Calculated properties

1. zinc blende SiC, V$_\text{C}$-H$_\text{i}$, 3C polytype, charge +1, Cs but nearly C2v symmetry, local vibrational mode: the highest of 2, mainly a stretch of Si-H: RPBE at r²SCAN's lattice (remark: rough, as the stretch pulls hard on its neighbours) harmonic vibrational frequency (90-site supercell, single k-point) 1541 cm-1
2. AlSb in F-43m, interstitial K: DD-RSH-CAM (remark: a lower state may be missing; this method missed its lab check) max. stable charge state q 1 e, lowest charge state that is stable 0.00 e
3. α-quartz SiO2(10-10) with 7.6 vicinal silanols per nm², reaction O-H* + Si2Cl6 → O-Si(SiCl3)Cl2* + HCl (first ligand exchange; SiCl3 = trichlorosilyl), periodic cell with a 1.31 nm² cross section: r²SCAN+rVV10 ZPE correction to the activation energy relative to the adsorbed state -0.06 eV, zero-point energy of the transition state relative to that of the isolated reactants -0.04 eV, zero-point energy correction to the adsorption energy before reaction 0.01 eV, change in zero-point energy from isolated reactants to isolated products -0.13 eV
4. Si$_{2}$Cl$_{6}$ adsorbed on a silicon-terminated Mo$_{3}$Si(110) slab precovered with 14.8 oxygen atoms per nm², simulation cell of 1.35 nm² in the surface plane: RPBE//rev-vdW-DF2 (remark: the same calculation in rev-vdW-DF2 missed its lab check on clean surfaces; the surface itself rearranges; the layer rearranges into a lower form than its reference; the layer has a lower arrangement that the search missed; it binds differently on the clean surface) weakening of adsorption relative to the clean surface (positive if weaker) -0.71 eV
5. F-substituted α-MoO$_{3}$(010) (initially bare, 3.1 O replaced per nm², 2 F per replaced O), lateral cell area of 1.29 nm²: HSE06//r²SCAN+rVV10 (remark: the slab may be too thin) ΔV$_{vac}$ relative to the unmodified surface, referenced to the bulk-like potential in the slab interior -0.23 eV
6. the reaction HCOOH* → HCO* + OH* on Ru(0001) precovered with 1.3 cod per nm², 1.59 nm² cell, cod: 1,5-cyclooctadiene: r²SCAN+rVV10//rev-vdW-DF2 (remark: the same calculation in rev-vdW-DF2 missed its lab check on clean surfaces' barriers) activation energy (E$_{a}$) relative to the adsorbed reactant state 0.14 eV, reverse E$_{a}$ relative to isolated adsorbed products 0.72 eV
7. C11b MoSi2(110) / 4 atomic planes of bcc W(110) / C11b MoSi2(110) junction, written from the bottom layer up, lattice-matched with 4:10:4 surface cells, strains up to 0.7%, close-packed rows misoriented by 4° at the lower interface and 4° at the upper: RPBE (remark: the same calculation in r2SCAN missed its lab check; an idealized interface) work of adhesion per unit area between tungsten and the upper MoSi$_{2}$ crystal 3.94 J/m²
8. the reaction Al(CH3)3* → Al(CH3)2* + CH3* on Al-terminated Al3Ta(110) precovered with 17.9 Ta per nm², 1.4 nm² cell: RPBE//rev-vdW-DF2 (remark: this method puts whole depositions too far uphill; an adsorbed state may be short-lived; it may split as it lands) ΔE$_{rxn}$ (species adsorbed separately) -0.84 eV
9. GaN, Ca$_\text{Ga}$-V$_\text{N}$, charge 0, atom: Ca with 3 N at 2.22 to 2.25 Å, part of the defect: PBEsol ΔSCF on r²SCAN geometries (remark: such values missed their lab check, which had only other elements) Ca 2p XPS chemical shift vs. Ca on the Ga site (q = -1) 1.01 eV
10. fluorinated bixbyite In$_{2}$O$_{3}$(111) with 10.1 F/nm², etch step HCl(g) → Cl (on 1 In) + H (on 1 O) (HCl splitting its H-Cl bond, starting over In and O), lateral cell area of 1.78 nm²: HSE06-D3(BJ)//r²SCAN+rVV10 (remark: not checked against measurements; the surface has many forms, and lower ones may exist) initial-state adsorption energy E$_{ads}$ (negative values indicate binding) -0.32 eV, reaction energy from the separated reactants to the product -0.89 eV
11. reactant complex of the gas-phase abstraction Pt(MeCp)(CH3)3 + CF3 → Pt(MeCp)(CH2)(CH3)2 + CHF3, doublet state: ωB97X-D3(BJ) C–H distance (bond broken in the reaction) 1.10 angstrom, MBO(C–H) for the bond broken during the reaction 0.95, C-H internuclear distance for the bond formed in going from reactants to products 2.81 angstrom, C–H Mayer BO (bond made in the reaction) 0.00
12. amorphous HfO2 on amorphous SiO2, O atom (bonded to 3 Hf at 1.99 to 2.14 Å; 2.2 Å from the defect's centre; 5.0 Å into the amorphous HfO2 from the other interface) at interstitial H (charge -1; 5.2 Å into the amorphous HfO2 from the interface) in a stack: r²SCAN ΔSCF on HSE06 geometries (remark: atoms' shifts narrowly missed their lab check; one small model of the interface; includes a wider rearrangement of the stack) defect-induced shift in the O 1s binding energy of the same atom -0.19 eV
13. monoclinic ZrO$_{2}$ in P2$_{1}$/c, Cl$_\text{O}$ defect, O site, CN = 3 (Zr), d$_{avg}$ = 2.09 Å, M = 0 μB (q = +1), 1 μB (q = 0): r²SCAN (remark: such energies were too low in their lab check) vertical optical ionization energy, electron to the conduction band, initial charge state 0 0.74 eV
14. gaseous GaMe(OtBu), name: (tert-butoxo)(methyl)gallium: CCSD(T)//ωB97X-D3(BJ) (remark: not checked against measurements) ionisation energy (vertical) 7.28 eV, first adiabatic ionization energy 6.29 eV, VEA 1.06 eV, adiabatic electron affinity E$_{ea}$ 1.49 eV, vertical photodetachment energy of the anion 1.77 eV
15. bilayer WSSe with the Se–Se interface (S–W–Se/Se–W–S) and AbA BcB stacking, compressive normal stress of 4 GPa across the layers, letters run bottom to top, capital letters denote anions: HSE06 on r²SCAN+rVV10 geometries (remark: not checked against measurements) VB splitting at K (top two bands) 100 meV, average electrostatic potential at the top-layer atoms relative to the bottom-layer atoms -72.3 mV
16. Cu(111) (clean surface), Cl atom (bonded to 3 Cu of the surface) of the adsorbed product of the step TaCl5 → TaCl4* + Cl*, adsorption density 1.14 nm⁻²: r²SCAN ΔSCF on r²SCAN+rVV10 geometries (remark: its lab check passed, but had no case like this; the product may have lower forms) binding energy of the Cl 2p3/2 photoemission line (zero at the Fermi level, calibrated using one measured line) 198.29 eV